First-principles data

HgS₄SnTl₂ in C2 by DFT (r2SCAN) → first-shell ⟨d⟩ at the Tl site 3.355 Å